Task: estimate the RPBE//rev-vdW-DF2 result for H loss from adsorbed CH<sub>3</sub>OH to give CH<sub>3</sub>O* and H* on Rh(211) after preadsorption of 1.7 C5H5 per nm² (slab area 1.78 × 10⁻¹⁴ cm² per cell) (remark: the search may have missed a lower arrangement of the layer).
Answer: activation barrier relative to the adsorbed reactant 0.66 eV and E<sub>TS</sub> − E(separately adsorbed products) 1.24 eV

Task: estimate the CCSD(T)//ωB97X-D3(BJ) result for the gas-phase conversion of TiI4 to Ti(CH3S)I3 via protonolysis by CH3SH with release of HI (remark: the same calculation in ωB97M-V missed its lab check on transition metals' reaction enthalpies).
Answer: ΔH of reaction at 298 K 37.8 kJ mol⁻¹